Calculated properties

formula, space group, case, method, remark, result
rhombohedral Ta₂RhC, "R3̄m, No. 166", "Nb atom occupying a Ta lattice site (Nb_{Ta}), 1 in 14", PET-OMAD-S (machine-learned potential), -, ΔE_sub 0.12 eV
orthorhombic Co₆Ga₅Al, "Cmmm, No. 65", "(010)-oriented surface, 12.0 Å film", HSE, doubtful: it includes the strain energy of another functional's geometry, surface formation energy 1.74 J/m^2